Compound	Symmetry	Functional	Result	experimental value
Mn6BeB2	I4/mcm	r²SCAN	net moment 0.00 μB per atom	-
NbAuAl	P4₁22	r²SCAN	shear modulus 87 GPa; Young's modulus 224 GPa	-
SrRh₂Zn₂	I4/mmm	r²SCAN	energy of formation -0.36 eV per atom	-
cubic SrTiO₃	Pm3̄m	HSE06	computed band gap 3.34 eV	band gap = 3.2 eV (cubic perovskite)